| crystal | space group | case | functional | result |
|---|---|---|---|---|
| Sc2MnGeO6 | R3 | - | PET-OMat-S (machine-learned potential) | bulk modulus B_0 159 GPa |
| YTaO4 | P-4m2 | under 7.5 GPa | PBEsol | lowest zone-center optical phonon frequency (negative if imaginary) -137.8 cm⁻¹ |
| BaRuO3 | P21/m | on the lattice of SrRuO3 | PBEsol | G_Hill 73.00 GPa; Hill-averaged Young's modulus 194.9 GPa; ν_H 0.335; longitudinal wave speed c_L in a polycrystal 6.166 km/s; S-wave velocity of the polycrystalline material 3.073 km/s |
| DySH | P-6m2 | - | PBEsol+SOC | magnetic moment per atom 1.63 Bohr magnetons per atom |
| Na2AgPS4 | I-4 | - | PET-MAD-S 1.6 (machine-learned potential) | ΔE_f -0.81 eV atom⁻¹ |
| KCdCO3F | P-6m2 | at 1.5 GPa | r2SCAN | dilatation ΔV/V -2.017 % |
| Sr2Cu2HgO2Se2 | I4/mmm | - | LDA | calculated E_g 0.00 eV |
| ordered GaP0.875Sb0.125 | I-42m | - | PBEsol+D3(BJ) | harmonic mean of the directional hole effective masses 0.193 m_e |
| TaNiAgAl | F-43m | - | HSE06 | volume per atom 14.8 A^3/atom |
| Cd3MgSSe3 | P3m1 | - | PBEsol | harmonic mean of the directional hole effective masses 0.266 m_e; G_Hill 15.27 GPa; Hill-averaged Young's modulus 41.76 GPa; elastic modulus C11 74.37 GPa; elastic modulus C12 44.91 GPa |
| Cr4AgZnS8 | F-43m | - | HSE06 | magnetic moment per atom 0.79 Bohr magnetons per atom |
| ordered Mo0.75W0.25Te2 | Imm2 | +1.5% equibiaxial strain in (010) | r²SCAN+rVV10 | electron effective mass 0.73 m_e |